First-principles data

r2SCAN + Boltzmann transport with a constant relaxation time run on YPd2In (space group Fm-3m, no. 225), DFT-r2SCAN optimised crystal structure (remark: this method missed its lab check on Hall coefficients for a constant mean free path; the lattice has imaginary phonons at 295 K in one or more functionals; the mean Hall coefficient's sign depends on the scattering that is assumed) finished: ordinary Hall coefficient for ω_cτ ≪ 1 at 295 K (R_H < 0 for electrons) = -0.001 ×10⁻¹⁰ m³/C
RPBE//rev-vdW-DF2 run on scission of surface-bound CH3C(C)CH into surface-bound CH3CC and CH on the Al/Ni termination of NiAl(110) (remark: not checked against measurements) finished: reaction energy at infinite separation of the adsorbed species = 0.20 eV
optB88-vdW//rev-vdW-DF2 run on PtAl2 (space group Fm-3m, no. 225), (331) surface, outer planes as cut: Al/Al/Pt/Al at depths of 0.0/0.7/1.0/1.4 Å (remark: not checked against measurements; the surface reconstructs far from this termination) finished: surface energy γ (at mid-range chemical potentials) = 1.39 J m-2
r²SCAN run on an O vacancy holding one H in amorphous InGaZnO4 of low density (5.24 g/cm³), charge -1, with H bonded to Ga at 1.57 Å, and 2.70 Å from the nearest O (remark: a learned potential made the glass; this method's wavenumbers just missed their lab check) finished: harmonic ν_max of H = 1860 cm^-1, net Bader charge of H = -0.45 e
transition-state theory with Eckart tunneling on r2SCAN-D4//ωB97X-D3(BJ) run on the gas-phase ligand exchange Ni(EtCp)2 + AlH3 → NiH(EtCp) + AlH2(EtCp) (remark: not checked against measurements; in ωB97M-V at 300 °C it's limited by the products' separation, so only an upper bound; overstated, as the saddle lies below the reactants) finished: decadic logarithm of the reaction rate constant in cm³ per molecule per second at 100 °C in the high-pressure limit = -18.6, decadic logarithm of the reaction rate constant in cm³ per molecule per second at 200 °C in the high-pressure limit = -16.0, decadic logarithm of the reaction rate constant in cm³ per molecule per second at 300 °C in the high-pressure limit = -14.3, decadic logarithm of the reaction rate constant in cm³ per molecule per second at 400 °C in the high-pressure limit = -13.4
BEEF-vdW on rev-vdW-DF2 geometries run on bare Co(0001), ordered monolayer of the amine C4H11N (R-NH2 → RNH2*, R = butyl) (remark: this kind of calculation missed its lab check) finished: most stable coverage by energy per molecule (among 3.81, 4.76 and 5.44) = 4.76 molecules/nm²
dielectric-dependent range-separated hybrid r2SCAN run on free-standing 1T-ZrS2 monolayer with C at the S site (remark: the same atoms are lower as another defect; such values missed their lab check) finished: trap level E_t − E_v (+2/0) = 1.25 eV, trap depth E_c − E_t (+2/0) = 1.61 eV, Fermi-level position of the +2/0 charge-state transition, with the vacuum level as zero = -6.26 eV, trap level E_t − E_v (0/−2) = 1.63 eV, trap depth E_c − E_t (0/−2) = 1.23 eV, Fermi-level position of the 0/-2 charge-state transition, with the vacuum level as zero = -5.88 eV
PBE0-D3(BJ)//ωB97X-D3(BJ) run on gaseous Co(CO)(NO)(SMe2), name: carbonyl(dimethyl sulfide)(nitrosyl)cobalt (remark: not checked against measurements) finished: ionisation energy (vertical) = 6.83 eV, ionization energy (adiabatic) = 6.61 eV, adiabatic electron affinity = 0.63 eV
r2SCAN + Landauer transport run on N-intercalated hcp Ru(0001) / hcp Ru(0001) junction at 12.3 N atoms per nm², stacking from bottom to top, close-packed rows parallel (remark: this method missed its lab check on sharp joins of pure metals; an idealized interface) finished: Sharvin-corrected specific resistance = 1.12 fΩ m², mean reflection coefficient for electrons = 65.5 %, area-normalized Landauer conductance = 0.5857 ×10¹⁵ S/m²
r2SCAN with HSE06 band edges run on B-Ta2O5, interstitial As (remark: a lower state may be missing) finished: 0–0 transition energy for hole capture starting from charge state -1 = 3.47 eV, structural relaxation energy after a defect of charge -1 captures a hole = 0.80 eV, mean phonon energy ħω for hole capture at q = -1 = 61 meV, lower bound on the electron–phonon coupling strength (Huang–Rhys S) for hole capture at defect charge -1 = 13.0, classical barrier ΔE_b for non-radiative hole capture in the -1 charge state = 2.25 eV, emission linewidth at 300 K for hole capture by the -1 charge state = 0.57 eV
scalar-relativistic MP2 run on an isolated pair of neutral He and I atoms, lowest electronic state found, head-on collision, by centre-of-mass energy (remark: not checked against measurements) finished: distance of closest approach at 1000 eV = 0.290 Å, distance of closest approach at 3000 eV = 0.1662 Å
r²SCAN run on amorphous indium gallium zinc oxide with an atomic ratio of In:Ga:Zn = 2:1:1, H atom (neighbours Zn at 1.62 Å (which has 3 O), Ga at 1.83 Å (4 O); nearest O at 2.45 and 2.65 Å) at interstitial H (charge -1; as H on metal; nearest metals Zn at 1.6 Å, Ga at 1.8 Å, In at 3.0 Å, In at 3.2 Å and Zn at 3.3 Å) (remark: such values missed their lab check, which had only other elements; a learned potential made the glass; usually not the lowest form at this charge) finished: C_Q(²H) = 0.078 MHz, asymmetry η_Q of the quadrupole coupling tensor = 0.03
ωB97X-D3(BJ) run on gaseous Nb(O)H3, name: trihydridooxoniobium finished: Nb-O internuclear distance = 1.666 Å, Nb–H interatomic distance (central atom to ligand) = 1.772 Å, angle H-Nb-H = 114 °, ∠H–Nb–O = 104 °
ωB97M-V/SMD//B3LYP-D4 run on aqueous oxidation of the Si-Si bond of Si(OH)-Si across the dimer of a nine-atom cage cut from Si(100) and capped with H (a cluster model of silicon) by HO2⁻, stepwise oxidative pathway, 1 M etchant, 3 added explicit waters (remark: this method missed its lab check; the change with temperature is unreliable) finished: overall free-energy barrier ΔG‡ (80 °C, largest climb from the reactants or any earlier minimum) = 35.3 kJ mol⁻¹, per-bond log10 TST rate (rate in s⁻¹) for 1 M etchant at T = 80 °C = 7.6
optB88-vdW//rev-vdW-DF2 run on the reaction CH2CH(CH2)O* → CH2CH(CH)O* + H* on Ir(211) (remark: not checked against measurements) finished: reaction energy at infinite separation of the adsorbed species = -0.26 eV
scalar-relativistic Hartree-Fock run on isolated Tc⁰–Sn⁰ atom pair, head-on impact, CM-frame energies, lowest electronic state obtained (remark: not checked against measurements) finished: distance of closest approach at 1000 eV = 0.705 Å, distance of closest approach at 3000 eV = 0.505 Å